DFT results

crystal & symmetry & method & result \\
\hline
Ba$_{10}$Ge$_{7}$O$_{3}$ & P$\bar{6}$m2, No. 187 & r2SCAN & formation energy -1.29 eV/atom \\
YNiBi & P42/mmc & r2SCAN & calculated band-gap energy 0.00 eV \\